DFT results

| Formula | Space group | System | Theory | Remark | Magnetic moment [μ_B/atom] |
|---|---|---|---|---|---|
| hexagonal Co₄ScSi | P-6m2 | (0001) plane strained biaxially by +1.2% | DFT-PBE | - | 0.69 |
| tetragonal ordered NaMnP₀.₅As₀.₅ | P4mm | magnetic moments reversed on every other (001) plane | DFT-r2SCAN | - | 0.00 |
| Li2FeTe2 | P-4m2 | +0.5% biaxial strain in the (001) plane | DFT-PBE | not the ground state | 0.80 |
| monoclinic Na₃SbFe₂O₆ | C2/m | - | PBE+U | - | 0.00 |